Formula; Symmetry; Theory; Result
F6NaYZn; R3, #146; DFT-PBE; total magnetic moment per atom 0.00 μB/atom
Be3Mo2Si; P6_3/mmc, #194; DFT-r2SCAN; V/N 10.9 Å3/atom
MgZnGeSe4; I-4; r2SCAN+rVV10; total magnetic moment per atom 0.00 μB/atom
AlIn3N4; Pmn2_1, #31; an optimally tuned hybrid (PBE-based, with a spin-orbit correction); calculated smallest vertical gap minus fundamental gap at the optimally tuned hybrid level 0.00 eV